GGA-PBEsol gives LaAg2As2 in P-3m1, no. 164 a lowest optical phonon at the zone centre (negative if imaginary) of 61.20 cm⁻¹, a resistivity from phonons at 300 K (in the basal plane) of 23.55 μΩ cm, a resistivity from phonons at 300 K (along c) of 23.27 μΩ cm, an electron-phonon coupling constant λ of 0.359 and an electrons' mean free path at 300 K of 6.906 nm. PET-OMAD-S (machine-learned potential) predicts that PdMo in Pmma, no. 51 has a volume of 15 Å³/atom. r²SCAN predicts that Au3Rh2 in I4/mmm, no. 139 has a density of 16.47 g/cm³, a mean distance to the nearest neighbour of 2.811 Å, a lattice constant a of 2.815 Å, a lattice constant c of 20.27 Å and a mean distance from the Au site to its 12 nearest neighbours of 2.845 Å. HSE06+D3(BJ) predicts that GaAlTe3 in Cmc21, no. 36 has an energy of formation of -0.4 eV/atom. r²SCAN gives TiLa2MgO6 in C2/m, no. 12 (-1.2% strain applied along the [001] axis) an energy relative to the unstrained cell of 1.507 meV/atom and a uniaxial stress, positive in tension of -3.295 GPa. r²SCAN gives BeLiP in F-43m, no. 216 an energy of formation of -0.6 eV/atom. GGA-PBEsol predicts that RhAg2CsF6 in R-3, no. 148 (-0.8% strain applied along the [11-20] axis) has a lowest optical phonon at the zone centre (negative if imaginary) of 41.24 cm⁻¹, a mean electronic relative permittivity of 3.302 and a long-wavelength refractive index (mean over directions) of 1.817. r²SCAN+SOC gives Y3AgAl3Ge2 in P-62m a density of states within about 0.2 eV of the Fermi level of 0.414 states/eV per atom.